| compound | case | theory | remark | isotropic ¹⁰¹Ru hyperfine coupling a [MHz] | axial ¹⁰¹Ru hyperfine coupling b (A∥ = a + 2b) [MHz] |
|---|---|---|---|---|---|
| rutile TiO2 | ruthenium dopant on a titanium site, charge +2, spin 1, about C2 symmetry, nucleus: Ru with 6 O at 1.80 to 2.07 Å, part of the defect and with the most spin | r2SCAN on HSE06 geometries | transition-metal guests' couplings missed their lab check; the orbital term is left out, and may be large | 65.0 | -13.4 |